First-principles data

r2SCAN predicts that magnesium thioaluminate (MgAl2S4) [I-4] has a stiffness coefficient c16 of -2.7 GPa.
r2SCAN+U predicts that MnCrF4 [P2_1/c] has a stiffness coefficient c11 of 130 GPa, a stiffness coefficient c12 of 76.7 GPa, a stiffness coefficient c13 of 67.7 GPa, a stiffness coefficient c22 of 92.9 GPa, a stiffness coefficient c23 of 67.5 GPa and a stiffness coefficient c33 of 119 GPa.
r2SCAN predicts that Li4RhH4 [I4/m] has a stiffness coefficient c16 of -19.0 GPa.
r2SCAN predicts that NbRh5Zn2 [I4/mmm] has a stiffness coefficient c11 of 362 GPa, a stiffness coefficient c12 of 144 GPa, a stiffness coefficient c13 of 188 GPa, a stiffness coefficient c33 of 284 GPa, a stiffness coefficient c44 of 149 GPa and a stiffness coefficient c66 of 132 GPa.
r2SCAN predicts that Ca2LaIrO6 [P21/c] has a stiffness coefficient c46 of 2.7 GPa.
r2SCAN+rVV10 predicts that NaH2AsO4·H2O [P2_1/m] has a stiffness coefficient c11 of 39.2 GPa, a stiffness coefficient c12 of 25.5 GPa, a stiffness coefficient c13 of 28.3 GPa, a stiffness coefficient c22 of 79.1 GPa, a stiffness coefficient c23 of 26.8 GPa and a stiffness coefficient c33 of 78.7 GPa.
r2SCAN predicts that TaAuZn [P4/nmm] has a stiffness coefficient c11 of 242 GPa, a stiffness coefficient c12 of 122 GPa, a stiffness coefficient c13 of 123 GPa, a stiffness coefficient c33 of 208 GPa, a stiffness coefficient c44 of 56.9 GPa and a stiffness coefficient c66 of 22.3 GPa.
r2SCAN+rVV10 predicts that C6H16Cu2F4N2O6P2 [P21/c] has a stiffness coefficient c11 of 60.9 GPa, a stiffness coefficient c12 of 21.1 GPa, a stiffness coefficient c13 of 31.1 GPa, a stiffness coefficient c22 of 46.1 GPa, a stiffness coefficient c23 of 17.7 GPa and a stiffness coefficient c33 of 40.5 GPa.
r2SCAN gives double perovskite LiLa2SbO6 a stiffness coefficient c11 of 204 GPa, a stiffness coefficient c12 of 60.3 GPa, a stiffness coefficient c13 of 75.2 GPa, a stiffness coefficient c22 of 127 GPa, a stiffness coefficient c23 of 65.4 GPa and a stiffness coefficient c33 of 167 GPa.
r2SCAN gives Hf3Cu2Zn7 [R-3m] a stiffness coefficient c11 of 205 GPa, a stiffness coefficient c12 of 86.4 GPa, a stiffness coefficient c13 of 92.3 GPa, a stiffness coefficient c33 of 212 GPa, a stiffness coefficient c44 of 68.0 GPa and a stiffness coefficient c14 of -0.5 GPa.
r2SCAN gives La6Al2SiS14 [P3] a stiffness coefficient c15 of 2.3 GPa.
r2SCAN+U gives NH4NaMnP2O7·3H2O [Cc] a stiffness coefficient c46 of 2.7 GPa.
r2SCAN predicts that Cu2AuGa [Pmmn] has a stiffness coefficient c11 of 219 GPa, a stiffness coefficient c12 of 118 GPa, a stiffness coefficient c13 of 122 GPa, a stiffness coefficient c22 of 185 GPa, a stiffness coefficient c23 of 118 GPa and a stiffness coefficient c33 of 190 GPa.
r2SCAN gives Y3NbO7 [P-1] a stiffness coefficient c45 of 11.6 GPa, a stiffness coefficient c46 of -0.1 GPa and a stiffness coefficient c56 of 4.2 GPa.
r2SCAN+rVV10 gives TiTe3 [P21/m] a stiffness coefficient c11 of 103 GPa, a stiffness coefficient c12 of 16.7 GPa, a stiffness coefficient c13 of 10.8 GPa, a stiffness coefficient c22 of 82.8 GPa, a stiffness coefficient c23 of 17.8 GPa and a stiffness coefficient c33 of 49.8 GPa.
r2SCAN+U+rVV10 predicts that Rb2CoI4 [P2_1/m] has a stiffness coefficient c44 of 5.7 GPa, a stiffness coefficient c55 of 7.8 GPa, a stiffness coefficient c66 of 1.8 GPa, a stiffness coefficient c15 of -5.3 GPa, a stiffness coefficient c25 of 0.6 GPa and a stiffness coefficient c35 of 3.2 GPa.
r2SCAN+rVV10 gives TaNTe [R-3m] a stiffness coefficient c11 of 201 GPa, a stiffness coefficient c12 of 95.9 GPa, a stiffness coefficient c13 of 18.9 GPa, a stiffness coefficient c33 of 55.1 GPa, a stiffness coefficient c44 of 11.4 GPa and a stiffness coefficient c14 of 1.6 GPa.
r2SCAN predicts that Sm3NiSi2 [Pnma] has a stiffness coefficient c44 of 58.3 GPa, a stiffness coefficient c55 of 42.2 GPa and a stiffness coefficient c66 of 51.7 GPa.
r2SCAN predicts that Pd4AgTe [P2_1/m] has a stiffness coefficient c11 of 176 GPa, a stiffness coefficient c12 of 90.9 GPa, a stiffness coefficient c13 of 96.9 GPa, a stiffness coefficient c22 of 213 GPa, a stiffness coefficient c23 of 88.2 GPa and a stiffness coefficient c33 of 122 GPa.
r2SCAN gives Li7TaO6 [R3] a stiffness coefficient c11 of 172 GPa, a stiffness coefficient c12 of 62.8 GPa, a stiffness coefficient c13 of 66.6 GPa, a stiffness coefficient c33 of 194 GPa, a stiffness coefficient c44 of 82.0 GPa and a stiffness coefficient c14 of 9.5 GPa.
r2SCAN gives Pd2PtZn5 [I4/mmm] a stiffness coefficient c11 of 202 GPa, a stiffness coefficient c12 of 118 GPa, a stiffness coefficient c13 of 136 GPa, a stiffness coefficient c33 of 177 GPa, a stiffness coefficient c44 of 76.7 GPa and a stiffness coefficient c66 of 49.6 GPa.
r2SCAN gives CuZr4Se8 [F-43m] a stiffness coefficient c11 of 82.9 GPa, a stiffness coefficient c12 of 43.6 GPa and a stiffness coefficient c44 of 30.7 GPa.
r2SCAN gives IrZn13 [C2/m] a stiffness coefficient c11 of 177 GPa, a stiffness coefficient c12 of 91.8 GPa, a stiffness coefficient c13 of 75.6 GPa, a stiffness coefficient c22 of 135 GPa, a stiffness coefficient c23 of 81.4 GPa and a stiffness coefficient c33 of 176 GPa.
r2SCAN gives Ta3Ru3Pt2 [Pmmm] a stiffness coefficient c44 of 176 GPa, a stiffness coefficient c55 of 116 GPa and a stiffness coefficient c66 of 150 GPa.